Computed values

calcium hafnium oxide (Ca2Hf3O8) (P-1) was studied in HSE06 hybrid DFT, where its calculated smallest valence-to-conduction band separation at the same k-point equals 5.40 eV and its density ρ equals 7.01 g/cc.
Within HSE06 hybrid DFT, ZrSbPS2 (R3m) is found to have a calculated smallest valence-to-conduction band separation at the same k-point of 0.76 eV and a calculated Eg^SOC of 0.06 eV.
NaLuI4 (P2/c) was studied in HSE06 hybrid DFT, where its mean atomic volume equals 43.1 A^3/atom.
The (111) surface plane of copper gold niobium selenide (CuAu2NbSe4) (P-42m) was studied in r2SCAN+rVV10 (remark: may be polar), where its E_surf equals 0.65 J/m2.